Computed values

Compound	Symmetry	Functional	Result
NbW2Mo	Immm	r²SCAN	states at the Fermi level per eV per atom of its element (Nb 4d) 0.34; states at the Fermi level per eV per atom of its element (W 5d) 0.31; states at the Fermi level per eV per atom of its element (Mo 4d) 0.31
Sc5Zr3N8	R-3m	r²SCAN	states at the Fermi level per eV per atom of its element (Sc 3d) 0.27; states at the Fermi level per eV per atom of its element (Zr 4d) 0.42; states at the Fermi level per eV per atom of its element (N 2p) 0.073
HgBiSb	I4mm	r²SCAN+rVV10	states at the Fermi level per eV per atom of its element (Hg 5d) 0.005; states at the Fermi level per eV per atom of its element (Bi 6s) 0.037; states at the Fermi level per eV per atom of its element (Bi 6p) 0.37; states at the Fermi level per eV per atom of its element (Sb 5s) 0.042; states at the Fermi level per eV per atom of its element (Sb 5p) 0.46
YMgZn	P-62m	r²SCAN	states at the Fermi level per eV per atom of its element (Y 4d) 1.38; states at the Fermi level per eV per atom of its element (Zn 3d) 0.010